First-principles data

Ca₂LaInSi (I4mm, #107), (001) biaxial strain, ε = -1% by HSE => computed band gap 0.0 eV
Ge₂SeTe (Pmn2₁, #31) by MGGAC => computed band gap 0.8 eV
La3NbO7 (Cmcm), +1.2% shear strain between [001] and [100] by GGA-PBEsol => energy relative to the unstrained cell 0.607 meV/atom, shear stress 1.099 GPa
MgAgP (P4/nmm, #129) by BEEF-vdW => energy of formation -0.2 eV/atom
NaAuSe (P6₃/mmc, #194) by PET-MAD-S 1.6 (machine-learned potential) => lowest optical phonon at the zone centre (negative if imaginary) 27.01 cm⁻¹
half-Heusler TbPtSb by LDA (VWN) => density of states within about 0.2 eV of the Fermi level 3.662 states/eV per atom, mean Fermi velocity 0.265 10⁵ m/s, spin polarisation near the Fermi level -98.64 %, largest spin moment on one atom 5.904 μB
CsGaTe2 (Ama2), +1.5% shear strain between [100] and [001] by optB88-vdW => hole mass (harmonic mean over directions) 0.927 m_e
Ta₂MoCo₉ (R3m, #160) by MACE-MPA-0 (machine-learned potential) => bulk modulus 232 GPa
C₁₅Bi₂O₁₅W₃ (P1̄, #2), under an applied pressure of 0.5 GPa by r2SCAN+rVV10+SOC (remark: doubtful: the cell isn't fully relaxed) => computed smallest direct gap 1.859 eV
Cu₂Se₃ (Immm, #71) by r²SCAN => volume 20 Å³/atom
gallium(II) bromide (GaBr₂) (C2/m, #12), under an applied pressure of 1.5 GPa by evGW0@PBEsol => computed band gap 4.3 eV
La3Li2Sn2 (Immm), -1.2% biaxial strain in the (001) plane by GGA-PBEsol => density of states within about 0.2 eV of the Fermi level 1.044 states/eV per atom, energy relative to the unstrained cell 1.473 meV/atom, mean in-plane stress, positive in tension -0.691 GPa